DFT results

1. Ho3Au4 in R-3: DFT-PBE bulk elastic modulus 91 GPa
2. Pb2CuTeO6 in I4/m: r2SCAN+rVV10 ρ_calc 9.12 g/cm^3, energy above the lowest-energy combination of other phases 49 meV atom⁻¹, energy of cohesion 4.16 eV/atom